{"formula": "the reaction HCOOH* → HCOO* + H* on Rh(111) precovered with 4.0 C per nm²", "case": "1.01 nm² cell", "xc": "optB88-vdW//rev-vdW-DF2", "remark": "the same calculation in rev-vdW-DF2 missed its lab check on clean surfaces' barriers; the clean surface's value is doubtful", "ΔΔE_TS (covered − clean, each vs. gas phase) [eV]": 0.20}
{"formula": "reaction Ru(acac)3* → Ru(CH3C(O)CHC(CH2)O)(acac)2* + H* on Ru(0001) precovered with 12.6 Si per nm²", "case": "1.59 nm² cell, acac: acetylacetonate", "xc": "r2SCAN+rVV10//rev-vdW-DF2", "remark": "the same calculation in rev-vdW-DF2 missed its lab check on clean surfaces' barriers; the layer has a lower arrangement that the search missed; the barrier may be far too high, as the path may not begin at the reactant's lowest pose; the surface itself rearranges; the layer rearranges into a lower form than its reference; the search may have missed a lower arrangement of the layer; only an estimate, as no saddle converged; it binds differently on the clean surface", "ΔΔE_TS (covered − clean, each vs. gas phase) [eV]": 2.85}
{"formula": "*BH₃ → *BH₂ + *H on Mo(110) predosed with chlorine to 8.9 atoms nm⁻²", "case": "A = 1.12 nm²", "xc": "RPBE//rev-vdW-DF2", "ΔΔE_TS (covered − clean, each vs. gas phase) [eV]": 2.08}
{"formula": "elementary step IrCl* → Ir* + Cl* on Ir(111) in the presence of 9.7 preadsorbed O* per nm²", "case": "A = 1.03 nm²", "xc": "r2SCAN+rVV10//rev-vdW-DF2", "remark": "the same calculation in rev-vdW-DF2 missed its lab check on clean surfaces' barriers; the barrier may be too high, as the path starts above the reactants' lowest state; the saddle has no imaginary mode on a rigid slab; the layer rearranges into a higher form than its reference, and a lower one may exist; the search may have missed a lower arrangement of the layer", "ΔΔE_TS (covered − clean, each vs. gas phase) [eV]": 1.44}